Simulation summary

Q: What does PBEsol on HSE06 geometries give for Ga on Si's site next to Sn on Si's site in diamond cubic Si (Fd-3m) (charge 0, spin 1/2, about C3v symmetry, nucleus: Sn with 3 Si at 2.53 Å and 1 Ga at 2.66 Å, part of the defect and with the most spin) (remark: probably depends on the cell's size)?
A: The N↑ − N↓ in the atom's Voronoi cell is 0.111 electrons.